Computed values

## tetragonal RaBrF (P4/nmm)
DFT-HSE06 results
theoretical least direct gap: 6.01 eV

## orthorhombic LiCo3O4 (Cmmm)
r2SCAN+U results
theoretical least direct gap: 0.83 eV

## triclinic HgGaF4 (P-1)
DFT-HSE06 results
theoretical least direct gap: 4.30 eV
theoretical band gap with spin-orbit coupling: 4.18 eV

## hexagonal CuRhO2 (P6_3/mmc)
DFT-HSE06 results
theoretical least direct gap: 3.00 eV

## 3R-WSe2 (R3m)
DFT-HSE06 results
theoretical least direct gap: 2.07 eV
lab value: WSe2 (2H, P63/mmc): smallest direct gap 1.78 eV (single crystal, 117 K, A exciton series limit, n = 2 to 5, thickness above 200 nm, exciton absorption series)

## CaBiO2I (Cmcm)
DFT-HSE06 results
theoretical least direct gap: 4.13 eV
density: 6.22 g/cm³
energy above competing phases: -91 meV/atom

## L-SbOF
r2SCAN+D4 results
theoretical least direct gap: 4.17 eV

## monoclinic Cu2As3P (Pc)
DFT-HSE06 results
theoretical least direct gap: 1.30 eV

## monoclinic WMoTe3Se (Pm)
DFT-HSE06 results
theoretical least direct gap: 1.52 eV
density: 7.67 g/cm³

## orthorhombic Na2H(OH) (Pmmn)
DFT-HSE06 results
theoretical least direct gap: 5.56 eV

## ZnSeO3 (Pnma)
DFT-HSE06 results
theoretical least direct gap: 5.39 eV

## orthorhombic NaLi2H3 (Cmc2_1)
DFT-HSE06 results
theoretical least direct gap: 5.21 eV

## rhombohedral AlGeSe (R-3m)
HSE06+D3 results
theoretical least direct gap: 1.55 eV
density: 4.23 g/cm³
energy above competing phases: 15 meV/atom

## NbO2(ClO2) (C2)
r2SCAN+rVV10 results
theoretical least direct gap: 2.48 eV

## Ca3CrN4 (P-421c)
DFT-HSE06 results
theoretical least direct gap: 2.16 eV

## hexagonal Bi4Te5S (P-6m2)
HSE06+D3 results
theoretical least direct gap: 0.29 eV
density: 8.01 g/cm³
energy above competing phases: 25 meV/atom